| formula | case | functional | remark | E_TS − E_IS, with the adsorbed state as initial state (IS) [eV] | apparent activation energy relative to the separated reactants [eV] |
|---|---|---|---|---|---|
| H-capped silicon (100)-(2×1) surface, one H on each atom of the dimers | reaction GeH4 → GeH3* + H* (opening one of the surface's Si-Si bonds), 1.18 nm² cell | rev-vdW-DF2//r²SCAN+rVV10 | r2SCAN+rVV10 missed its lab check on barriers | 2.19 | 1.99 |
| amorphous SiO2 surface with an OH density of 4.1 nm⁻² | reaction OH* + CF3COOH → O2CCF3* + H2O, 1.45 nm² cell | optB88-vdW//r²SCAN+rVV10 | r2SCAN+rVV10 missed its lab check on barriers; one patch of a glass that a learned potential made; the slab has a lower form | 1.17 | 0.06 |